DFT results

formula & space group & method & hole mass (along a) [m_e] & hole mass (along b) [m_e] \\
\hline
C₁₁H₉N₃O₂ & #4 & r2SCAN+rVV10 & 2.0 & 7.8 \\